Within TPSS, Cd2HgIn3Sb3S3 [Cm] (remark: doubtful: it includes the strain energy of another functional's geometry) is found to have an energy relative to the composition-weighted average of CdInSbS and HgInSbS in their R3m forms of -2.304 meV/atom.
Within B3LYP, CN [Pnnm] is found to have a cell volume per atom of 6.2 Å³ per atom.
Mg₅TiSn₂ [C222] was studied in HSE06, where its cell volume per atom equals 21.3 Å³ per atom.
Within PBEsol, Sr₂TlTaO₆ [C2/m] is found to have a calculated minimum direct band gap of 2.354 eV.
ordered Mg₀.₅Hg₀.₅Te [P3m1] (under 1 GPa pressure) was studied in r2SCAN, where its a-axis lattice constant equals 4.579 angstrom, its cell length c equals 7.454 angstrom, its D_calc equals 5.891 g/cm3, its avg. NN distance rNN equals 2.791 angstrom, its shortest Hg nearest-neighbour distance equals 2.823 angstrom and its longest Hg–neighbour distance in the first coordination sphere equals 2.831 angstrom.
Within PET-OMat-S (machine-learned potential), GeSi6C [R3m] (+0.8% uniaxial strain along [1-100]) is found to have an E(ε) − E(0) of 0.469 meV/atom and an axial stress under uniaxial loading (tensile positive) of 1.089 GPa.
TiCo2Sn [I4/mmm] was studied in PBEsol, where its calculated band gap Eg equals 0.00 eV.
dizirconium carbide [C2/m] was studied in r2SCAN, where its cell volume per atom equals 17.3 Å³ per atom.
Rb₃SeO₄H [P4̄3m] (in the Cs₃SeO₄H lattice) was studied in HSE06, where its calculated minimum direct band gap equals 4.723 eV.
Zr₂TiCu [P4/mmm] ((100) biaxial strain, ε = +2%) was studied in r2SCAN, where its near-Fermi-level density of states (DOS, window half-width ≈ 0.2 eV) equals 0.760 states/eV per atom, its mean Fermi velocity ⟨vF⟩ equals 2.843 10⁵ m/s, its E(ε) − E(0) equals 9.045 meV/atom and its average in-plane normal stress (+ tensile, − compressive) equals 3.715 GPa.
TaCu₃ [Pm3̄m] (in the VCu₃ lattice) was studied in PBEsol, where its near-Fermi-level density of states (DOS, window half-width ≈ 0.2 eV) equals 1.416 states/eV per atom and its mean Fermi velocity ⟨vF⟩ equals 2.472 10⁵ m/s.
BaSrLa₄Ca₂O₁₀ [I422] was studied in r2SCAN (remark: without LO-TO splitting), where its highest-frequency Γ mode without LO–TO splitting equals 616 cm-1.
Within HSE06, Ti₂ZrNi₄Sb₄ [I4̄2m] is found to have an a-axis lattice constant of 5.929 angstrom, a cell length c of 11.70 angstrom, a D_calc of 7.341 g/cm3, an avg. NN distance rNN of 2.519 angstrom, a shortest Zr nearest-neighbour distance of 2.553 angstrom and a longest Zr–neighbour distance in the first coordination sphere of 2.553 angstrom.
Within r2SCAN, Cd7HgS8 [P3m1] is found to have a reciprocal of the direction-averaged inverse hole effective mass of 0.421 mₑ.
La₂Zn₃ [P3̄m1] (in the Sr₂Zn₃ lattice) was studied in mTASK, where its near-Fermi-level density of states (DOS, window half-width ≈ 0.2 eV) equals 0.719 states/eV per atom.
In₂GaAlO₆ [P6̄m2] (under 20 GPa pressure) was studied in HSE06, where its calculated minimum direct band gap equals 4.611 eV.
Within PBEsol, Dy₂AsO₂ [I4/mmm] (in the Sc₂AsO₂ lattice) is found to have an avg. NN distance rNN of 2.323 angstrom and a ⟨d⟩ from the Dy site to its 4 NNs of 2.139 angstrom.
AlZn [I41/amd] was studied in LDA, where its near-Fermi-level density of states (DOS, window half-width ≈ 0.2 eV) equals 0.300 states/eV per atom and its mean Fermi velocity ⟨vF⟩ equals 15.28 10⁵ m/s.
W2VSi2C5 [P3m1] was studied in r²SCAN+SOC, where its calculated band gap Eg equals 0.00 eV.
La₆As₃PSe₂ [C2] was studied in SevenNet-0 (machine-learned potential), where its Voigt–Reuss–Hill shear modulus equals 26.78 GPa, its isotropic Young's modulus in the Voigt–Reuss–Hill (VRH) scheme equals 70.77 GPa, its ω_max(Γ) of the simulation cell equals 218.9 cm-1, its energy relative to the composition-weighted average of La₃As₂Se and La₃P₂Se in their Immm forms equals -0.285 meV/atom, its Poisson's ratio νH in the Hill approximation equals 0.321 and its aggregate compressional wave velocity VP equals 4.126 km/s.
BaLi₂SiTe₃Se [Cm] was studied in LDA, where its calculated band gap Eg equals 0.71 eV.
Ti₆Nb₂MoNi₃ [Cmmm] was studied in PBEsol (remark: doubtful: it relaxed to a cell whose proportions differ from the given one's by over 8%), where its bulk modulus B0 equals 161 GPa.
TiMo₂Pt₂Al₃ [P4mm] was studied in PBEsol, where its calculated band gap Eg equals 0.00 eV.
Within PBEsol, Hf₆VMoSi₄ [C2/m] is found to have a ΔEf of -0.49 eV atom⁻¹.